formula	symmetry	system	functional	remark	result
NbMoAs4	P2/m	[010]–[001] shear strain: +2.25%	OFR2	-	D(E) averaged from about 0.4 eV below to about 0.4 eV above EF 0.361 states/eV per atom
Cs2TeO2F4	I4/mmm	-	SevenNet-l3i5 (machine-learned potential)	without LO-TO splitting	top zone-centre optical mode 789 cm-1